First-principles data

bare Cu(111), RuO4 adsorbed on a full inhibitor layer of pyridine (bound by pyridine → C5H4N* + ½ H2; 4.7 per nm²), less one molecule per cell,, 1.48 nm² cell by r2SCAN+rVV10 → d(O_ads–Cu_surf), shortest 1.92 Å, height of the precursor Ru atom above the topmost heavy atom of the undisturbed layer -1.7 Å, total Bader charge of the adsorbed molecule -1.81 e